dhcp Pd (P63/mmc), (10-10) surface, 7.1 Å film by EAM (force field) → E_surf 1.3 J/m2 [measured: Pd (fcc, Fm-3m): mean surface energy = 2.1 J/m²]
trigonal potassium hexafluorotitanate(101̄0) surface (P3̄m1), slab thickness = 4.9 Å by SevenNet-0 (machine-learned potential) → E_surf 0.2 J/m2
MgZnO2 (Pmmn), (100) surface, 4.6 Å film by MACE-MPA-0 (machine-learned potential) → E_surf 1.8 J/m2
monoclinic Bi1 S1 Se1 Tl1(100) surface (C2/m), slab thickness = 7.5 Å by PBE → E_surf 0.1 J/m2
alpha-NaFeO2-type potassium bismuth sulfide(112̄0) surface, slab thickness = 10.4 Å by PBE → E_surf 0.4 J/m2
FeB-type titanium monosilicide(010) surface, slab thickness = 5.4 Å by WC (remark: doubtful: it includes the strain energy of another functional's geometry) → E_surf 2.2 J/m2
Fe2Co5 (C2/m), (100) surface, 12.2 Å film by EAM (force field) → E_surf 2.0 J/m2
orthorhombic As1 Ga3 P2(010) surface (Imm2), slab thickness = 11.8 Å by SCAN (remark: doubtful: it includes the strain energy of another functional's geometry) → E_surf 0.9 J/m2
monoclinic Cd1 Mg1 O3 Zn1(010) surface (Cm), slab thickness = 10.0 Å by PBEsol → E_surf 1.0 J/m2
tetragonal Mg4 O5 Zn1(110) surface (I4/mmm), slab thickness = 8.5 Å by rigid-ion Morse (force field) → E_surf 1.1 J/m2
hexagonal C2 Cr1 Mo3 N2(112̄0) surface (P6̄m2), slab thickness = 4.2 Å by LDA (remark: doubtful: it includes the strain energy of another functional's geometry) → E_surf 3.4 J/m2
titanium dioxide(B) (C2/m), (001) facet, slab thickness = 12.7 Å by SevenNet-0 (machine-learned potential) → E_surf 0.4 J/m2 [measured: TiO2 (rutile, P42/mnm): mean surface energy = 2.2 J/m² (calorimetry)]
trigonal Cd1 Hg1 S4 Zn2(112̄0) surface (P3m1), slab thickness = 10.0 Å by PBE → E_surf 0.2 J/m2
VCoNiSi6 (I4mm), (100) surface, 3.6 Å film by PBE → E_surf 1.4 J/m2
orthorhombic Mo3 N2 Ti1(100) surface (Imm2), slab thickness = 6.4 Å by PBE → E_surf 2.1 J/m2
tetragonal Cu1 Ti2(100) surface (I4/mmm), slab thickness = 4.3 Å by r2SCAN → E_surf 2.3 J/m2